the gas-phase ion-pair formation e⁻ + Ir(allyl)(CO)3 → Ir(allyl)(CO)2⁻ + CO⁺ + e⁻ by PBE0-D3(BJ)//ωB97X-D3(BJ) (remark: not checked against measurements) -> thermodynamic threshold energy at 0 K 14.24 eV
monoclinic ZrO2 in P21/c, In on Zr's site, charge -1, atom: Zr with 7 O at 2.00 to 2.29 Å, 3.9 Å from the defect by r²SCAN ΔSCF (remark: such values missed their lab check, which had only other elements) -> Zr 3d core-level shift relative to the perfect crystal -0.28 eV, Zr 3d BE shift due to initial-state effects, relative to the perfect lattice -0.29 eV, final-state relaxation contribution to the Zr 3d BE shift from the perfect-lattice value 0.01 eV